According to r2SCAN+rVV10, the reaction C2H3O2* + H2O → AcOH + OH* at a full inhibitor layer of acetic acid (bound by AcOH + OH* → C2H3O2* + H2O; 0.7 per nm²) on methylated a-SiO$_{2}$ (SiOCH model) with 2.8 Si-CH$_{3}$ and 1.4 OH per nm² (1.45 nm² cell) (remark: this method missed its lab check on layers' densities and losses; one patch of a glass that a learned potential made; the slab may have a lower form) has an activation barrier (from the adsorbed state) of 0.48 eV, a transition-state energy (relative to the separated reactants) of -0.05 eV, a reaction energy (from the separated reactants to the adsorbed products) of -0.51 eV, a reaction energy (from the separated reactants to the separated products) of -0.01 eV and a desorption energy of the gaseous product of 0.50 eV.
At the rev-vdW-DF2//r2SCAN+rVV10 level, the etch step Cl2(g) → Cl (on its neighbour Si) + Cl (on the site's own Si), with the surface's Si-Si (the named bond) parted (the first reaction of Cl2 near the Si-Si dimer bond of (*Si)2(*SiH)SiH) on Si(100)-(2×1), with one H on each dimer atom (1.18 nm² cell) (remark: r2SCAN+rVV10 missed its lab check on barriers; another bond may react more easily) shows an activation barrier (from the adsorbed state) of 0.18 eV, a transition-state energy (relative to the separated reactants) of -0.02 eV, a reverse barrier of 3.22 eV and an overall barrier (largest rise from any state to a later one) of 0.18 eV.